With HSE06, we obtain for Sc3VO6 (space group R3, #146) a highest spin magnetic moment among all atomic sites of 1.841 Bohr magnetons. With rVV10, we obtain for RuN3O3Br (space group P63mc, #186) a volume per atom of 18.4 Å3/atom. Calculations on Sn3GeO8 (space group Immm, #71) ((001)-plane biaxial strain: -1.6%) with PBEsol yield a theoretical smallest valence-to-conduction band gap at the same k-point of 1.228 eV. With HSE06, we obtain for YPt2Ge2 (space group P4/nmm, #129) (at p = 6 GPa) a volume per atom of 17.5 Å3/atom. Calculations on AgCo4Ni3 (space group P3m1) with HSE06 (remark: doubtful: the cell isn't fully relaxed) yield a DOS near EF (about ±0.2 eV) of 0.317 states/eV per atom, a spin polarization near EF of -28.74 % and a highest spin magnetic moment among all atomic sites of 2.210 Bohr magnetons. With HSE06, we obtain for UPd2Ga2 (space group I4/mmm, #139) a net magnetization of 0.00 μ_B/atom. Calculations on LaPt2Pb2 (space group P4/nmm, #129) (constrained to the LaPt2Ge2 lattice) with r2SCAN yield a DOS near EF (about ±0.2 eV) of 0.463 states/eV per atom. Calculations on V5C3P2 (space group R-3m, #166) with PBEsol yield a DOS near EF (about ±0.2 eV) of 0.612 states/eV per atom. Calculations on BaPbTiNbO6 (space group I4/mmm, #139) (at p = 1.5 GPa) with HSE06 yield a theoretical VBM–CBM gap of 0.00 eV. With DD-PBE0, we obtain for LuNbO4 (space group I41/amd, #141) an E_onset (α = 10 μm⁻¹) of 7.173 eV, a reflectivity R(λ = 589 nm) of 10.23 %, an optical constant n at 589 nm of 1.940, an imaginary part of the refractive index at 589 nm of 0.000, an optical constant n at 193 nm of 2.393 and an imaginary part of the refractive index at 193 nm of 0.000. Calculations on TiIrGe (space group P-6m2, #187) with LDA (VWN) (remark: doubtful: it includes the strain energy of another functional's geometry) yield a relative total energy (Pnma phase taken as zero) of 3.37 meV/atom. Calculations on LiLuNiPb (space group F-43m, #216) with PBEsol yield a formation energy of -0.41 eV/atom. With LDA, we obtain for ZrPdNi2Si4 (space group Pm, #6) a DOS near EF (about ±0.2 eV) of 0.408 states/eV per atom. Calculations on Fe3Co4Ga (space group P4/mmm, #123) with PBEsol yield a DOS near EF (about ±0.2 eV) of 0.573 states/eV per atom, a spin polarization near EF of -38.56 %, a highest spin magnetic moment among all atomic sites of 2.747 Bohr magnetons, a magnetocrystalline anisotropy energy (positive for an easy axis) of -0.009 meV/atom, a MAE density (easy axis if positive) of -0.130 MJ/m³ and a local orbital moment on the most magnetic species of 0.054 Bohr magnetons. With PET-MAD-S 1.6 (machine-learned potential), we obtain for La4AuAg2In (space group R-3m, #166) (remark: without LO-TO splitting) a highest Γ-point phonon frequency of 111 cm⁻¹. Calculations on Sc2CI2 (space group R-3m, #166) (relaxed from C2/m) with rev-vdW-DF2 yield a relative total energy (P-3m1 phase taken as zero) of 0.62 meV/atom.